As replacing one Si atom at a depth of 0.6 Å in Ni-terminated δ-Ni2Si(100), c > a > b cell setting, As does not stay on the site when relaxed | RPBE on rescaled rev-vdW-DF2 geometries (remark: the same calculation in rev-vdW-DF2 missed its lab check on pure metals) | energy of segregation from the corresponding site 3.5 Å deep to this site (negative if favorable) -1.29 eV
cubic Ge (No. 227), Zr_Ge at the ESF on the (111) plane, charge state 0 | r2SCAN (VASP) (remark: not checked against measurements; a lower structure may be missing) | ΔE_seg (site adjacent to the fault plane, nearest position, negative = segregation favored) -0.463 eV | Δγ per 1% of sites (dilute random solution estimate) -25.0 mJ/m²
Re (P63/mmc), Se on Re's site at the I2 stacking fault on (0001) | r2SCAN (remark: not checked against measurements; the reference site may not be converged) | ΔE_seg (site adjacent to the fault plane, nearest position, negative = segregation favored) 0.313 eV | minimum segregation energy among sites near the fault, negative if attractive -0.017 eV
Co/Si-terminated CoSi(100) with one Co atom 3.0 Å below the surface replaced by As | RPBE on rescaled rev-vdW-DF2 geometries (remark: the same calculation in rev-vdW-DF2 missed its lab check on pure metals; metastable, as a structure with a displaced host atom lies over 1 eV lower) | energy of segregation from the corresponding site 4.3 Å deep to this site (negative if favorable) -0.79 eV
hexagonal GaN (No. 186), In_Ga at the (10-10) IDB* inversion domain boundary, charge state 0 | r2SCAN (remark: not checked against measurements) | ΔE_seg (site adjacent to the fault plane, nearest position, negative = segregation favored) 0.022 eV | minimum segregation energy among sites near the fault, negative if attractive -0.008 eV
hexagonal SiC (No. 186), substitutional P on the Si site at the (4,2) single Shockley stacking fault on the (0001) plane, 6H polytype, Zhdanov notation read towards the Si face, charge state +1 | PBEsol on r2SCAN geometries (remark: not checked against measurements) | dopant segregation energy at the site closest to the fault plane, taken from the side of the polar fault with the lower dopant energy, negative values meaning segregation is favored 0.059 eV | minimum segregation energy over sites near the planar fault, for the side of the polar fault on which the defect has the lower energy, negative if bound to the fault 0.017 eV
cubic InAs (No. 216), thallium on an indium site at an antiphase domain boundary lying on (110), after a lateral shift from the ideal structure, charge state 0 | HSE06 on r2SCAN geometries (remark: not checked against measurements) | ΔE_seg (site adjacent to the fault plane, nearest position, negative = segregation favored) -0.243 eV
hexagonal Si (No. 194), substitutional aluminum atom occupying the silicon site at the (0001) stacking fault of type I3 (T2), charge state -1 | r2SCAN (VASP) (remark: not checked against measurements) | ΔE_seg (site adjacent to the fault plane, nearest position, negative = segregation favored) 0.024 eV | minimum segregation energy among sites near the fault, negative if attractive 0.023 eV
one W atom replacing one Si atom 1.5 Å under the Si-terminated (011) face of IrSi, cell edges b₀ < a₀ < c₀ | r2SCAN+rVV10 on rescaled rev-vdW-DF2 geometries (remark: the same calculation in rev-vdW-DF2 missed its lab check on pure metals; a whole plane shifted sideways, so it may depend on the slab's size; reference state: a whole plane shifted sideways, so it may depend on the slab's size) | energy of segregation from the corresponding site 4.5 Å deep to this site (negative if favorable) -0.01 eV
tetragonal MoSi2 (No. 139), Ru substituting for Mo at the (110) stacking fault, one half-crystal displaced by 1/4[1-11] relative to the other | RPBE on r2SCAN geometries (remark: not checked against measurements) | ΔE_seg (site adjacent to the fault plane, nearest position, negative = segregation favored) -0.088 eV
cubic GaAs (No. 216), Be_Ga at the ESF on the (111) plane, charge state -1 | HSE06 on r2SCAN geometries (VASP) (remark: not checked against measurements; uncertain by about 0.005 eV from the potential step across the fault) | dopant segregation energy at the site closest to the fault plane, taken from the side of the polar fault with the lower dopant energy, negative values meaning segregation is favored 0.014 eV
Zr (P63/mmc), interstitial He at the I2 stacking fault on (0001) | r2SCAN (remark: not checked against measurements) | minimum segregation energy over the fault sites (E_seg < 0 when bound) -0.335 eV
cubic GaP (No. 216), interstitial lithium at an intrinsic stacking fault on the (111) plane, charge state +1 | HSE06 on r2SCAN geometries (VASP) (remark: not checked against measurements; uncertain by about 0.005 eV from the potential step across the fault) | minimum segregation energy over sites in the planar fault, for the side of the polar fault on which the defect has the lower energy, negative if bound to the fault 0.009 eV | minimum segregation energy over sites near the planar fault, for the side of the polar fault on which the defect has the lower energy, negative if bound to the fault -0.005 eV
hexagonal AlN (No. 186), He_i at the I2 fault lying in the (0001) plane, charge state 0 | HSE06 on r2SCAN geometries (remark: not checked against measurements) | minimum segregation energy over the fault sites (E_seg < 0 when bound) 0.312 eV | minimum segregation energy among sites near the fault, negative if attractive -0.006 eV
Cu (Fm-3m), Ti on Cu's site at the top of the slip by 1/6[11-2] on (111) | PBEsol on r2SCAN geometries (remark: not checked against measurements) | ΔE_seg (site adjacent to the fault plane, nearest position, negative = segregation favored) -0.039 eV
hexagonal Ru (No. 194), C_i at the I2 fault lying in the (0001) plane | r2SCAN (remark: not checked against measurements) | minimum segregation energy over the fault sites (E_seg < 0 when bound) -1.716 eV